Within HISS, Ga_As defect near the interface between Al₂O₃ and As-terminated GaAs(001) (9.4 Å into the GaAs from interface 2, the lower As-terminated (001) face of GaAs against Al2O3, at a site bonded to 4 Ga) (remark: one site in one model; not converged with the cell's size; the same calculation in HSE06 missed its lab check) is found to have a trap energy E_T − E_V for the +1/0 transition, with respect to the GaAs valence band of 0.10 eV, a trap energy E_T − E_V for the 0/-1 transition, with respect to the GaAs valence band of 0.57 eV and a trap energy E_T − E_V for the -1/-2 transition, with respect to the GaAs valence band of 0.89 eV.

Within TASK, near-interface As vacancy in HfO₂/GaAs(110) (d = 0.9 Å from interface 1 on the GaAs side, upper GaAs (110) face contacting HfO₂, 3×Ga + 1×Hf coordination) (remark: one site in one model; a metastable level in HSE06; the defect moves or rebonds away from this site; includes a wider rearrangement of the stack; not converged with the cell's size; the same calculation in HSE06 missed its lab check) is found to have a trap energy E_T − E_V for the -2/-3 transition, with respect to the GaAs valence band of 0.81 eV.